Simulation summary

Calculations on a (0 1 0)-oriented GeSi$_2$N$_4$ surface [P2$_1$/m, No. 11] (4.5 Å film) with HSE06@PBE yield an E$_{vac}$ − E$_{CBM}$ of 5.02 eV.
With DFT (PBEsol), we obtain for a (1 0 0)-oriented SiGe surface [Iba2, No. 45] (6.8 Å film, hydrogen-capped) an E$_{vac}$ − E$_{CBM}$ of 3.71 eV.
Calculations on the (0 0 1) face of zinc sulfide (ZnS) [P4$_2$/mnm, No. 136] (7.6 Å film) with HSE06@PBE yield an E$_{vac}$ − E$_{CBM}$ of 3.22 eV. As measured, ZnS (cubic, F-43m) has an electron affinity of 3.9 eV (298 K).
With DFT (LDA), we obtain for a (0001) film of AgCu3O2 (about 12 Å thick (on the ordered crystal's own axes), with S for the outermost O) an E$_{vac}$ − E$_{CBM}$ of 4.41 eV.